MACE-MPA-0+D3(BJ) (machine-learned potential) run on Rb2AsOF5 [I4mm], neutral Rb vacancy, 36-site supercell, all Δμ = 0 relative to the elemental phases finished: formation enthalpy = 4.61 eV
PET-OMat-S (machine-learned potential) run on W3Cr2N5 [P-6m2], neutral N vacancy (next to 6 W), 40-site supercell, all Δμ = 0 relative to the elemental phases finished: formation enthalpy = 0.49 eV
r2SCAN run on TaPt6Al [P4/mmm], neutral Al on the Pt site (next to 8 Pt and 4 Ta), 32-site supercell, all Δμ = 0 relative to the elemental phases finished: formation enthalpy = 0.48 eV
r2SCAN run on Sn5Ge7 [P3m1], neutral interstitial Cu atom, in the tin-rich limit, using a cell of 36 atoms (remark: doubtful) finished: formation enthalpy = 1.41 eV
PET-OMat-S (machine-learned potential) run on PbBi2S4 [R-3m], neutral native Bi interstitial, 28-site supercell, all Δμ = 0 relative to the elemental phases (remark: doubtful: it includes the strain energy of another functional's geometry) finished: formation enthalpy = 2.46 eV
PET-OMat-S (machine-learned potential) run on Hf3P [Cmcm], neutral Hf vacancy (10-fold site), in the hafnium-rich limit, using a cell of 24 atoms finished: formation enthalpy = 2.65 eV
vdW-DF3-opt2 run on YRh3Sn2 [P6mm], neutral Rh on the Sn site, 36-site supercell, all Δμ = 0 relative to the elemental phases (remark: doubtful: it includes the strain energy of another functional's geometry) finished: formation enthalpy = 2.06 eV
PET-OMat-S (machine-learned potential) run on SrCo2Zn3 [P6/mmm], neutral Co vacancy, 36-site supercell, all Δμ = 0 relative to the elemental phases finished: formation enthalpy = 0.00 eV
r2SCAN run on ZrVO4 [P2/c], neutral Cu interstitial, 24-atom cell, from the pure elements finished: formation enthalpy = 3.23 eV
WC run on PdAl6Ge2 [P31m], neutral interstitial H atom, 27-site supercell, all Δμ = 0 relative to the elemental phases (remark: doubtful: it includes the strain energy of another functional's geometry) finished: formation enthalpy = 0.42 eV
r2SCAN run on W2Ir9Pd [P4/mmm], neutral Pd vacancy, 48-atom cell, from the pure elements finished: formation enthalpy = 1.51 eV
MS-PBEl run on HfTi2VSi8 [P1], neutral Ti vacancy (site 2 of 2), 36-site supercell, all Δμ = 0 relative to the elemental phases (remark: doubtful: it includes the strain energy of another functional's geometry) finished: formation enthalpy = 2.25 eV
MACE-MPA-0 (machine-learned potential) run on Hf3Fe8Ga [Cm], neutral Ga on the Fe site (site 4 of 4), 36-site supercell, all Δμ = 0 relative to the elemental phases finished: formation enthalpy = -0.22 eV
r2SCAN run on Mg4Pt5Al [P4/mmm], neutral Pt on the Mg site (site 1 of 2), 40-site supercell, all Δμ = 0 relative to the elemental phases finished: formation enthalpy = 1.61 eV
r2SCAN+D3(BJ) run on ordered Zr0.5Ti0.5Se1.5Te0.5 [Pm], neutral Te on the Se site (site 4 of 6), 24-site supercell, all Δμ = 0 relative to the elemental phases finished: formation enthalpy = 0.80 eV
LDA run on ZrMo3S5Te3 [P3m1], neutral native S interstitial, 36-site supercell, all Δμ = 0 relative to the elemental phases (remark: doubtful: it includes the strain energy of another functional's geometry) finished: formation enthalpy = -0.82 eV
r2SCAN run on SrCa4Ag2 [P21/m], neutral Sr vacancy, 28-atom cell, from the pure elements finished: formation enthalpy = 1.34 eV
HSE06 run on Sr2Ir4InSb3 [P-4m2], neutral Sb vacancy (5-fold site), 40-site supercell, all Δμ = 0 relative to the elemental phases (remark: doubtful: it includes the strain energy of another functional's geometry) finished: formation enthalpy = 3.84 eV
HSE06 run on W3Mo [Fm-3m], neutral W vacancy (next to 4 Mo and 4 W), 32-atom cell, Mo-rich (remark: doubtful: it includes the strain energy of another functional's geometry) finished: formation enthalpy = 4.05 eV
PET-OMat-S (machine-learned potential) run on Y2Ir5P2 [P4/mmm], neutral Ir vacancy (12-fold site), 36-site supercell, all Δμ = 0 relative to the elemental phases finished: formation enthalpy = 1.69 eV
PBEsol run on MgLa2CoC [P4/mmm], neutral C interstitial, 30-atom cell, from the pure elements finished: formation enthalpy = -0.06 eV
LDA run on Mg3Ga2SnO8 [Cm], neutral Sn interstitial, 28-atom cell, from the pure elements (remark: doubtful: it includes the strain energy of another functional's geometry) finished: formation enthalpy = 6.87 eV
PBEsol run on Pb6Se5Te [C2/m], neutral Se vacancy (site 1 of 3), 36-site supercell, all Δμ = 0 relative to the elemental phases finished: formation enthalpy = 2.16 eV
LDA run on ordered MoS1.5Se0.5 [R3m], neutral S on the Se site (site 1 of 2), 36-site supercell, all Δμ = 0 relative to the elemental phases (remark: doubtful: it includes the strain energy of another functional's geometry) finished: formation enthalpy = -0.64 eV
MACE-MPA-0 (machine-learned potential) run on MnAu14Ge [Amm2], neutral Au vacancy (site 6 of 7), 32-site supercell, all Δμ = 0 relative to the elemental phases finished: formation enthalpy = 0.46 eV
rVV10 run on MgSc2Al9 [P4/mmm], neutral Al-on-Sc antisite, 48-atom cell, from the pure elements (remark: doubtful: it includes the strain energy of another functional's geometry) finished: formation enthalpy = 2.11 eV
PBEsol run on V4Mo3 [R-3m], neutral vanadium vacancy (site 2 of 2), in the vanadium-rich limit, using a cell of 28 atoms finished: formation enthalpy = 3.60 eV
HSE06 run on Pd5CuSn2 [Pbam], neutral Pd vacancy (site 2 of 3), 32-site supercell, all Δμ = 0 relative to the elemental phases (remark: doubtful: it includes the strain energy of another functional's geometry) finished: formation enthalpy = 1.41 eV
HSE06 run on YRhPtSi2 [I-4m2], neutral Si vacancy, 25-site supercell, all Δμ = 0 relative to the elemental phases (remark: doubtful: it includes the strain energy of another functional's geometry) finished: formation enthalpy = 2.48 eV
r2SCAN+rVV10 run on Ni3Cu2Al [P-3], neutral Al vacancy, 36-atom cell, from the pure elements finished: formation enthalpy = 3.49 eV
PET-OMat-S (machine-learned potential) run on Sc3InAl2N6 [P2/m], neutral Al vacancy, 24-site supercell, all Δμ = 0 relative to the elemental phases (remark: doubtful: the cell, or its vacuum, may be too small for this result) finished: formation enthalpy = 5.40 eV
SevenNet-0 (machine-learned potential) run on URuAl [P-62m], neutral Al-on-Ru antisite (next to 6 Al and 3 U), 27-atom cell, from the pure elements finished: formation enthalpy = 1.15 eV